LAK on r2SCAN geometries run on amorphous InGaZnO4 (a-InGaZnO4), In atom (with a share of the trapped electrons; neighbours O at 2.11, 2.15, 2.18, 2.35 and 2.38 Å; nearest metal Zn at 2.71 Å; 1.97 Å from the defect) at an O vacancy (charge 0; the missing O was bonded to 3 In and 1 Zn; nearest metals Zn at 1.6 Å, In at 2.0 Å, In at 2.3 Å, In at 2.5 Å and Zn at 3.0 Å) (remark: such values missed their lab check, which had only other elements; a learned potential made the glass) finished: ¹¹⁵In quadrupole coupling C_Q (eQV_zz/h) = -143 MHz, electric-field-gradient (EFG) asymmetry η = 0.60
r²SCAN run on amorphous mixed oxide of indium, gallium and zinc in the atomic proportions 2:1:2, O atom (bonded to 1 Ga and 2 Zn; to 1 Ga and 3 Zn without the defect; 2.88 Å from the defect) at an O vacancy (charge +2; the missing O was bonded to 1 In and 2 Ga; nearest metals Ga at 2.6 Å, In at 2.7 Å, Ga at 2.8 Å, Zn at 3.3 Å and Ga at 3.3 Å) (remark: not checked against measurements; a learned potential made the glass; without the cell's charged background, about 0.2 eV higher per unit of positive charge; with the core hole its sign may differ) finished: initial-state O 1s core-level binding energy shift relative to the O average in the defect-free film = 0.40 eV, O 1s BE shift (initial state only, same atom, defective minus pristine) = -0.13 eV
r2SCAN+rVV10 with HSE06 band edges run on 2H-molybdenum ditelluride (space group P63/mmc), point defect H(Te), in the growth that favours it most, with chemical potentials relative to the elements of -0.71 eV for H and -0.35 eV for Te (remark: not checked against measurements) finished: E_f(q = +1, EF = E_VBM) = 2.08 eV, E_f(q = 0, EF = E_VBM) = 2.54 eV, E_f(q = -1, EF = E_VBM) = 3.40 eV, formation energy (EF = Eg/2) = 2.54 eV
RPBE ΔSCF on r2SCAN+rVV10 geometries run on clean Ru(0001) surface, C atom (bonded to 3 H and C; C-C 1.51 Å) of intact adsorbed Si(OEt)4, coverage 0.99 per nm² (remark: not checked against measurements; a charge-transfer final state, so the main line may lie higher) finished: core-level C 1s binding-energy shift (relative to C bonded to 3 H and C in gaseous Si(OEt)4, after adding the adsorbate-free surface's work function) = 1.05 eV